Q: What does PBE0-D3(BJ) give for gaseous CBr?
A: The C-Br distance (centre to ligand) is 1.812 Å, the intrinsic atomic orbital charge on the central C is -0.24 e and the Bader charge on the central C is -0.01 e.